DFT results

Within HSE06 hybrid DFT, francium magnesium hydride (Fr₂Mg₃H₈) in C2/m is found to have a calculated bandgap energy of 3.32 eV.